Compound, Symmetry, Case, Theory, E_surf [J/m2]
Ba2Mg(BO3)2, R-3m, (0001) surface plane, r2SCAN, 0.44
Mg2TiO3 (magnesium titanium oxide), P31m, (11-23) surface plane, r2SCAN, 1.24
VRuB4, Pmmn, (001) surface, r2SCAN, 2.92
V3N (vanadium nitride), C222_1, (0 2 1) surface plane, r2SCAN, 2.95